Simulation summary

We ran r2SCAN on Ti at the coincidence interface of Al(111) with Ti-terminated TiN(111) (one solute atom per 0.90 nm², matched at 13:12 surface cells, rotated by 16.1°, TiN strained by -1.7% and -1.7%) (remark: not checked against measurements; an idealized interface, with no sites tried inside the TiN; may depend on the cell's size; the fracture surfaces are metastable; the conductor would break within itself first) and found that its free-surface segregation energy of a solute from a substitutional site in bulk Al to the Al fracture surface (negative if bound) is -0.06 eV.
When Si at the Σ3 (111)[1-10] symmetric tilt grain boundary in fcc Al (one solute atom per 0.83 nm²) is calculated with r2SCAN (remark: not checked against measurements), the surface segregation energy from a substitutional site in bulk Al, solute at its most stable site on either fracture surface (negative if bound) is -0.14 eV.